Relaxed structures from a DFT study of Fe on Ga's site next to Hf on Ga's site in Ga2O3 (C2/m); on the Ga site with 6 O at a mean 2.00 Å and the Ga site with 6 O at a mean 2.00 Å

They can include metastable forms, forms that only their symmetry keeps from distorting, and reference structures, such as a clean host or a free molecule. Many lattices were held, and may come from another functional. Learned potentials proposed many of the starting structures, and made any amorphous part.

A supercell with the defect (1 Fe, 66 Ga, 1 Hf and 102 O atoms, charge +1, net moment 5 μB), relaxed in HSE06:
170
Lattice="-3.3507 -4.5598 -11.2842 -1.3888 -12.1593 5.641 -10.8679 6.0797 -5.6454" pbc="T T T"
Ga -13.515 1.521 -15.267
O -13.061 -4.562 -13.494
O -13.051 -1.525 -13.496
O -13.063 1.524 -13.493
Ga -10.178 -3.045 -12.956
Ga -10.171 -0.011 -12.95
O -9.184 -1.531 -12.661
O -9.186 -4.561 -12.642
Ga -13.41 -6.075 -12.331
Ga -13.405 -3.041 -12.34
Ga -13.386 -0.003 -12.341
O -11.51 -6.078 -11.652
O -11.51 -3.048 -11.652
O -11.512 0 -11.654
O -5.385 -4.56 -11.642
O -13.576 -7.604 -10.929
O -7.433 -6.081 -10.949
O -13.575 -4.563 -10.93
O -7.434 -3.044 -10.942
O -13.567 -1.523 -10.932
Ga -11.693 -7.616 -10.256
Ga -11.69 -4.557 -10.258
Ga -11.691 -1.507 -10.253
Ga -11.686 -10.649 -10.24
Ga -5.547 -6.082 -10.236
Ga -5.545 -3.043 -10.238
Ga -11.684 1.524 -10.237
O -9.782 -7.627 -9.929
O -3.641 -6.076 -9.906
O -9.77 -4.557 -9.874
O -9.783 -1.495 -9.931
O -9.775 1.528 -9.917
Ga -8.785 -9.146 -9.652
Ga -8.801 -6.108 -9.719
Ga -8.797 -3.007 -9.704
Ga -8.784 0.016 -9.631
O -12.03 -12.164 -9.078
O -12.031 -9.129 -9.088
O -5.897 -7.596 -9.076
O -12.042 -6.087 -9.114
O -5.903 -4.56 -9.067
O -12.039 -3.032 -9.105
O -5.898 -1.527 -9.081
O -12.029 0.004 -9.083
O -12.025 3.043 -9.079
O -8.32 -12.18 -7.855
O -8.326 -9.174 -7.873
O -8.321 -6.137 -7.93
O -8.336 -2.961 -7.91
O -8.33 0.032 -7.856
Ga -5.436 -13.678 -7.301
Ga -5.437 -10.641 -7.306
Ga -11.579 -9.138 -7.315
Ga -5.427 -7.603 -7.303
Ga -11.673 -6.114 -7.337
Ga -5.354 -4.557 -7.317
Ga -11.652 -3.003 -7.329
Ga -5.443 -1.517 -7.309
Ga -11.572 0.01 -7.309
Ga -11.567 3.045 -7.306
O -10.687 -4.565 -7.055
O -4.449 -12.159 -7.018
O -10.575 -10.646 -7.021
O -4.448 -9.124 -7.016
O -10.613 -7.592 -7.042
O -4.424 -6.093 -7.015
O -4.428 -3.018 -7.016
O -10.59 -1.527 -7.029
O -10.58 1.525 -7.019
O -10.576 4.562 -7.019
Ga -8.658 -13.695 -6.705
Ga -8.667 -10.684 -6.685
Fe -8.684 -7.688 -6.706
Hf -8.687 -4.564 -6.737
Ga -2.521 -3.032 -6.69
Ga -8.682 -1.439 -6.685
Ga -8.672 1.549 -6.692
O -6.775 -13.684 -6.006
O -6.777 -10.644 -6.008
O -12.903 -9.12 -6.007
O -6.763 -7.591 -5.997
O -12.929 -6.081 -5.993
O -6.714 -4.557 -6.018
O -6.793 -1.53 -6.015
O -6.783 1.518 -6.007
O -8.831 -12.171 -5.282
O -8.829 -9.151 -5.271
O -2.698 -4.558 -5.284
O -8.838 -3.015 -5.259
O -2.701 -1.518 -5.279
O -8.839 0.007 -5.282
O -8.835 3.043 -5.281
O -8.831 -6.075 -5.245
Ga -6.937 -12.168 -4.595
Ga -6.93 -9.137 -4.588
Ga -13.075 -7.599 -4.589
Ga -6.904 -6.111 -4.559
Ga -6.91 -3.016 -4.567
Ga -6.941 0.012 -4.598
Ga -6.947 3.041 -4.593
O -5.027 -15.201 -4.265
O -5.028 -12.164 -4.267
O -5.023 -9.126 -4.266
O -11.157 -7.599 -4.285
O -5.009 -6.089 -4.263
O -11.149 -4.554 -4.298
O -5.015 -3.04 -4.27
O -11.166 -1.51 -4.279
O -5.035 -0.006 -4.272
O -11.161 1.526 -4.273
Ga -4.039 -13.681 -3.976
Ga -4.038 -10.647 -3.976
Ga -10.175 -9.119 -3.978
Ga -4.026 -7.613 -3.978
Ga -10.192 -6.082 -3.954
Ga -4.027 -4.564 -3.984
Ga -10.194 -3.023 -3.956
Ga -4.035 -1.517 -3.985
Ga -10.18 0.008 -3.978
Ga -10.172 3.043 -3.98
O -7.264 -4.56 -3.453
O -7.283 -10.65 -3.438
O -7.28 -7.616 -3.43
O -7.279 -1.509 -3.439
O -7.289 1.518 -3.441
O -3.564 -13.668 -2.205
O -3.575 -10.643 -2.201
O -9.711 -9.105 -2.209
O -3.574 -7.61 -2.203
O -9.709 -6.075 -2.199
O -3.577 -4.565 -2.21
O -9.707 -3.036 -2.201
O -3.572 -1.522 -2.217
O -3.576 1.51 -2.218
Ga -6.835 -10.64 -1.664
Ga -6.827 -7.602 -1.652
Ga -6.824 -4.558 -1.666
Ga -6.824 -1.517 -1.666
O -5.848 -12.159 -1.372
O -5.845 -9.125 -1.372
O -5.838 -6.08 -1.384
O -11.963 -4.558 -1.382
O -5.834 -3.037 -1.383
Ga -3.924 -6.084 -1.054
Ga -3.915 -3.046 -1.067
Ga -3.913 -0.006 -1.07
Ga -3.947 -12.158 -1.039
Ga -3.944 -9.123 -1.04
Ga -10.057 -7.594 -1.043
Ga -10.058 -4.557 -1.043
O -2.059 -9.112 -0.351
O -8.169 -7.601 -0.362
O -2.039 -6.08 -0.364
O -8.165 -4.561 -0.373
O -2.036 -3.038 -0.363
O -4.1 -10.639 0.365
O -4.101 -7.596 0.363
O -10.22 -6.08 0.36
O -4.091 -4.559 0.353
Ga -2.203 -4.557 1.047
Ga -2.211 -10.636 1.057
Ga -2.215 -7.592 1.053
O -6.427 -9.126 1.37
O -6.428 -6.096 1.361
Ga -5.441 -10.643 1.656
Ga -5.437 -7.61 1.659
O -2.534 -12.156 2.21
O -2.538 -9.117 2.208
O -2.548 -6.074 2.205
Ga -2.084 -12.157 3.986
